compound & symmetry & theory & a-axis lattice constant [Å] & length of lattice vector c [Å] & ρ$_{calc}$ [g/cm3] & average nearest-neighbor distance ⟨d$_{NN}$⟩ [Å] & minimum first-shell coordination distance d$_{min}$ of Ru [Å] & longest Ru–neighbour distance in the first coordination sphere [Å] \\
\hline
hexagonal MoRu & P$\bar{6}$m2, No. 187 & DFT-PBEsol & 2.739 & 4.402 & 11.44 & 2.710 & 2.710 & 2.739 \\